compound  case  theory  remark  segregation energy from a substitutional site in bulk Rh (negative if bound) [eV]
Mn segregated at the Σ5 (310)[001] symmetric tilt grain boundary in fcc Rh  replacing Rh at the most compressed boundary site, coverage of one solute atom per 0.91 nm²  r2SCAN meta-GGA  this method missed its lab check  -0.06